## low-density amorphous InGaZnO4 (5.24 g/cm³), O atom (bonded to 3 In and 1 Zn; 3.16 Å from the defect) at an O vacancy holding two H (charge 0; as two H on metals; the missing O was bonded to 1 In, 1 Ga and 1 Zn; nearest metals Ga at 1.7 Å, Zn at 1.8 Å, In at 2.7 Å, Zn at 2.8 Å and In at 3.5 Å)
HSE06 on r2SCAN geometries results
remark: such values missed their lab check; a learned potential made the glass
¹⁷O quadrupolar coupling constant C_Q: 3.18 MHz

## amorphous In-Ga-Zn oxide (In:Ga:Zn = 10:1:1), O atom (bonded to 4 In; 2.73 Å from the defect) at an O vacancy holding one H (charge +1; as H on metal; the missing O was bonded to 3 In; nearest metals In at 1.9 Å, In at 2.2 Å, In at 2.8 Å, In at 3.3 Å and In at 3.6 Å)
HSE06 on r2SCAN geometries results
remark: such values missed their lab check; a learned potential made the glass
¹⁷O quadrupolar coupling constant C_Q: 2.44 MHz

## amorphous indium gallium zinc oxide with an atomic ratio of In:Ga:Zn = 4:2:3, O atom (bonded to 3 In and 1 Zn; 3.00 Å from the defect) at an O vacancy (charge 0; the missing O was bonded to 1 In, 1 Ga and 1 Zn; nearest metals Ga at 1.5 Å, In at 1.7 Å, Zn at 2.3 Å, In at 3.2 Å and Zn at 3.4 Å)
LAK on r2SCAN geometries results
remark: such values missed their lab check; a learned potential made the glass
¹⁷O quadrupolar coupling constant C_Q: 1.06 MHz

## amorphous indium gallium zinc oxide with an atomic ratio of In:Ga:Zn = 3:1:2, O atom (bonded to 2 In and 2 Zn; 3.64 Å from the defect) at an O vacancy (charge 0; the missing O was bonded to 4 In; nearest metals In at 1.7 Å, In at 2.1 Å, In at 2.2 Å, In at 2.4 Å and Ga at 3.4 Å)
HSE06 on r2SCAN geometries results
remark: such values missed their lab check; a learned potential made the glass; includes a lasting rearrangement of the glass
¹⁷O quadrupolar coupling constant C_Q: 2.35 MHz